Calculated properties

Calculations on O-site F (site 3 of 3) in Pb3Mg3P2TeO14 (P321) (site fraction 1/28) with PBEsol (remark: doubtful: two programs disagree under PBEsol) yield a substitution energy of 1.18 eV.

With r2SCAN, we obtain for Si substituting for As in ScAsTe (P4/nmm) (1 in 8) (remark: doubtful) a substitution energy of 0.73 eV.

With HSE06, we obtain for Si-site Zn in Hf3Si2 (P4/mbm) (site fraction 1/12) a substitution energy of 1.90 eV.

Calculations on Pd-site Pt (6-fold site) in Zn4Pd13La6 (Im-3m) (site fraction 1/26) with MACE-MPA-0 (machine-learned potential) yield a substitution energy of -0.75 eV.

With LDA, we obtain for Rb-site Tl in VCu2RbS4 (Ama2) (site fraction 1/4) (remark: doubtful: it includes the strain energy of another functional's geometry) a substitution energy of 2.24 eV.

With PET-OMAD-S (machine-learned potential), we obtain for Ru substituting for Mg in AlB2-type MgB2 (P6/mmm) (1 in 18) a substitution energy of -0.74 eV.

Calculations on Ni-site Zn (site 4 of 4) in Al6Ni4CoRh (Pmm2) (site fraction 1/8) with r2SCAN yield a substitution energy of 1.47 eV.

Calculations on Ga-site Li (12-fold site) in Ga5IrZr (P4/mmm) (site fraction 1/20) with LDA (remark: doubtful) yield a substitution energy of -0.37 eV.

Calculations on Si-site Al (site 1 of 3) in MoCo2Si3 (R3m) (site fraction 1/12) with r2SCAN yield a substitution energy of 0.52 eV.

Calculations on vanadium-site Hf (next to 8 V) in RhV8 (I4/mmm) (site fraction 1/24) with HSE06 yield a substitution energy of 1.05 eV.

With HSE06, we obtain for W substituting for Hf in HfMoGe (P31m) (1 in 9) a substitution energy of 1.67 eV.

With HSE06, we obtain for Mo-site Ta in Cr3Si-type SnMo3 (site fraction 1/24) (remark: doubtful: it includes the strain energy of another functional's geometry) a substitution energy of -0.54 eV.

Calculations on Ba-site La in BiBa2I (R-3m) (site fraction 1/14) with r2SCAN (remark: doubtful) yield a substitution energy of 0.74 eV.

With r2SCAN+SOC, we obtain for Te substituting for P in In3GaPSb3 (R3m) (1 in 4) (remark: doubtful: it includes the strain energy of another functional's geometry) a substitution energy of 0.08 eV.

With PBEsol, we obtain for Ni-site Cu in nickel stannate (NiSnO3) (R3c) (site fraction 1/8) a substitution energy of 0.51 eV.

With r2SCAN, we obtain for Ir substituting for Si in α-quartz SiO2 (P3221) (1 in 9) a substitution energy of 10.24 eV.

With r2SCAN+SOC, we obtain for Ti-site Hf in Co2IrTi (P4/mmm) (site fraction 1/8) a substitution energy of 0.24 eV.

Calculations on Ga-site Si (site 3 of 3) in Al2Ga5As7 (Imm2) (site fraction 1/10) with PBEsol (remark: doubtful) yield a substitution energy of 1.28 eV.

Calculations on As-site Br in gallium arsenide (GaAs) (site fraction 1/27) with PBEsol (remark: doubtful) yield a substitution energy of 0.97 eV.

With r2SCAN, we obtain for Co-site Sn in L12-ordered Pt3Co (site fraction 1/8) a substitution energy of -0.54 eV.

Calculations on Bi-site As in BiBa2 (I4/mmm) (site fraction 1/10) with r2SCAN yield a substitution energy of -0.05 eV.

With HSE06, we obtain for Al-site Sn (site 4 of 4) in Al5Mn (P2_1/m) (site fraction 1/30) a substitution energy of 0.43 eV.

Calculations on Mo-site Ta in wolframite-type magnesium molybdate (site fraction 1/4) with AM05 (remark: doubtful: it includes the strain energy of another functional's geometry) yield a substitution energy of -0.84 eV.

Calculations on Ni-site Al in nickel fluoride (NiF2) (Cmmm) (site fraction 1/8) with r2SCAN yield a substitution energy of -3.55 eV.